First-principles data

Ge2SiN4 (space group Fd-3m, #227) by MACE-MPA-0 (machine-learned potential) → V/N 9.6 Å³ per atom
ScTaSb2Cl2 (space group P2/m, #10), P = 4 GPa by PBE+D3(BJ) → unit-cell edge length a 6.307 Å, unit-cell parameter b 3.087 Å, lattice constant c 6.552 Å, theoretical density 7.056 g cm⁻³, mean nearest-neighbour (NN) spacing 2.610 Å